{"compound": "rutile GeO2", "space_group": "P4_2/mnm, no. 136", "system": "+3% shear, axes [110] and [001]", "method": "rigid-ion Morse (force field)", "E(ε) − E(0) [meV atom⁻¹]": 4.470, "τ [GPa]": 5.083}
{"compound": "tetragonal Ba2CdSnH8", "space_group": "P4mm, no. 99", "system": "biaxial ε∥ = -3%, (001) plane", "method": "PBE+D3(BJ)", "E(ε) − E(0) [meV atom⁻¹]": 6.556, "⟨σ∥⟩ (tension positive) [GPa]": -2.343}
{"compound": "monoclinic WO3", "space_group": "P21/c", "system": "+2% biaxial strain in the (001) plane, other dimensions held", "method": "PBEsol", "E(ε) − E(0) [meV atom⁻¹]": 5.629, "⟨σ∥⟩ (tension positive) [GPa]": 4.345}
{"compound": "tetragonal ordered Zr0.25Ti0.75O2", "space_group": "P-4m2, no. 115", "system": "-0.75% uniaxial strain parallel to [110]", "method": "PET-OMat-S (machine-learned potential)", "E(ε) − E(0) [meV atom⁻¹]": 0.311, "σ (uniaxial, tension positive) [GPa]": -1.071}
{"compound": "tetragonal ordered CdTe0.5Se0.5", "space_group": "P-4m2, no. 115", "system": "under biaxial strain of -4.5% in the (001) plane, other dimensions fixed", "method": "PBE", "E(ε) − E(0) [meV atom⁻¹]": 41.06, "⟨σ∥⟩ (tension positive) [GPa]": -4.818}
{"compound": "Cd4S3Se", "space_group": "P-43m", "system": "-2% uniaxial strain along [110]", "method": "Stillinger-Weber (force field)", "E(ε) − E(0) [meV atom⁻¹]": 3.221, "σ (uniaxial, tension positive) [GPa]": -2.027}
{"compound": "Al2NP", "space_group": "R3m", "system": "+2% biaxial strain in the (11-20) plane, other dimensions held", "method": "PBEsol", "E(ε) − E(0) [meV atom⁻¹]": 10.00, "⟨σ∥⟩ (tension positive) [GPa]": 5.204}
{"compound": "4H-SiC", "system": "+2.4% uniaxial strain parallel to [1-100]", "method": "PBEsol", "E(ε) − E(0) [meV atom⁻¹]": 8.473, "σ (uniaxial, tension positive) [GPa]": 10.88}
{"compound": "marcasite-type RuAs2", "space_group": "Pnnm", "system": "+1% uniaxial strain along [010]", "method": "WC", "E(ε) − E(0) [meV atom⁻¹]": 1.832, "σ (uniaxial, tension positive) [GPa]": 3.445}
{"compound": "trigonal ordered AlSe0.75S0.25", "space_group": "P3m1, no. 156", "system": "biaxial ε∥ = -1%, (0001) plane", "method": "PET-OMAD-S+D3(BJ) (machine-learned potential)", "E(ε) − E(0) [meV atom⁻¹]": 1.637, "⟨σ∥⟩ (tension positive) [GPa]": -1.218}
{"compound": "rock-salt ScAs", "system": "biaxial ε∥ = -2%, (001) plane", "method": "PET-OMat-S (machine-learned potential)", "E(ε) − E(0) [meV atom⁻¹]": 11.45, "⟨σ∥⟩ (tension positive) [GPa]": -4.671}
{"compound": "high-temperature clinoenstatite (MgSiO3)", "system": "[001] axis strained by +2%, remaining dimensions unchanged", "method": "PBE", "E(ε) − E(0) [meV atom⁻¹]": 2.624, "σ (uniaxial, tension positive) [GPa]": 4.011}
{"compound": "SnSiS2Se2", "system": "two-dimensional (2D) nanosheet, +6% in-plane biaxial strain", "method": "LDA", "E(ε) − E(0) [meV atom⁻¹]": 76.60, "mean in-plane 2D stress (positive = tensile) [N/m]": 4.805}
{"compound": "AuHO", "space_group": "Aem2", "system": "-2.4% biaxial strain in the (100) plane, other dimensions held", "method": "PBE+D3(BJ)", "E(ε) − E(0) [meV atom⁻¹]": 4.851, "⟨σ∥⟩ (tension positive) [GPa]": -2.267}
{"compound": "γ-SnF2", "space_group": "P41212", "system": "+2% biaxial strain in the (001) plane, other dimensions held", "method": "PET-OMat-S (machine-learned potential)", "E(ε) − E(0) [meV atom⁻¹]": 1.298, "⟨σ∥⟩ (tension positive) [GPa]": 0.499}
{"compound": "tetragonal CuSnO2", "space_group": "P4mm, no. 99", "system": "biaxial ε∥ = +1.5%, (001) plane", "method": "LDA", "E(ε) − E(0) [meV atom⁻¹]": 4.974, "⟨σ∥⟩ (tension positive) [GPa]": 3.338}
{"compound": "hexagonal CSi5", "space_group": "P-6m2, no. 187", "system": "biaxial ε∥ = -0.5%, (0001) plane", "method": "Tersoff (force field)", "E(ε) − E(0) [meV atom⁻¹]": 0.612, "⟨σ∥⟩ (tension positive) [GPa]": -1.204}
{"compound": "monoclinic Cd2Hg2S2TeSe", "space_group": "Pm, no. 6", "system": "[001] axis strained by +2.4%, remaining dimensions unchanged", "method": "MACE-MPA-0+D3(BJ) (machine-learned potential)", "E(ε) − E(0) [meV atom⁻¹]": 3.459, "σ (uniaxial, tension positive) [GPa]": 1.589}
{"compound": "cubic CsPbBr3", "system": "-0.8% uniaxial strain parallel to [111]", "method": "PBEsol", "E(ε) − E(0) [meV atom⁻¹]": 0.127, "σ (uniaxial, tension positive) [GPa]": -0.089}
{"compound": "Nb3TiO8", "space_group": "Cmmm", "system": "-4.5% uniaxial strain along [010]", "method": "MACE-MPA-0 (machine-learned potential)", "E(ε) − E(0) [meV atom⁻¹]": 25.20, "σ (uniaxial, tension positive) [GPa]": -14.42}
{"compound": "wurtzite LiF", "system": "biaxial ε∥ = -2%, (11-20) plane", "method": "WC", "E(ε) − E(0) [meV atom⁻¹]": 1.628, "⟨σ∥⟩ (tension positive) [GPa]": -1.012}
{"compound": "orthorhombic TiTaSiGe", "space_group": "Pmmm, no. 47", "system": "biaxial ε∥ = +1%, (001) plane", "method": "MACE-MPA-0 (machine-learned potential)", "E(ε) − E(0) [meV atom⁻¹]": 1.508, "⟨σ∥⟩ (tension positive) [GPa]": 1.491}
{"compound": "rhombohedral PbCdSeTe", "space_group": "R3m, no. 160", "system": "under biaxial strain of +2.4% in the (10-10) plane, other dimensions fixed", "method": "PET-OMat-S (machine-learned potential)", "E(ε) − E(0) [meV atom⁻¹]": 8.248, "⟨σ∥⟩ (tension positive) [GPa]": 1.524}
{"compound": "orthorhombic ordered Hf0.25Zr0.75O2", "space_group": "Pmm2, no. 25", "system": "+2.4% uniaxial strain parallel to [001]", "method": "PET-OMAD-S+D3(BJ) (machine-learned potential)", "E(ε) − E(0) [meV atom⁻¹]": 5.746, "σ (uniaxial, tension positive) [GPa]": 6.706}